DFT results

PBEsol gives HfRhCoGa (space group F-43m) a calculated band gap of 0.00 eV.